PtSiS [Pc]
functional: r²SCAN
energy of formation: -0.8 eV per atom

MnCuGe [F-43m]
functional: r²SCAN
energy of formation: -0.1 eV per atom

CoOsF6 [P-1]
functional: r2SCAN+U
energy of formation: -2.0 eV per atom

SrLaO2F [P3m1]
functional: HSE
energy of formation: -3.5 eV per atom

La5Ni2Al3 [Cmcm]
functional: r²SCAN
energy of formation: -0.4 eV per atom

CsLiS [Cmce]
functional: r2SCAN+rVV10
energy of formation: -1.4 eV per atom

Lu2NiMnO6 [P21/c]
functional: GGA-PBE
energy of formation: -2.4 eV per atom

Co2Cu [P-3m1]
functional: r²SCAN
energy of formation: 0.1 eV per atom

Sn2IF3 [Pmmn]
functional: HSE06+D3
energy of formation: -1.8 eV per atom

CsTlSnSe3 [Cmc21]
functional: r2SCAN+rVV10
energy of formation: -0.7 eV per atom

CsTl2CrTe3 [P1]
functional: r²SCAN
energy of formation: -0.6 eV per atom

Hf6CoBi2 [P-62m]
functional: r²SCAN
energy of formation: -0.3 eV per atom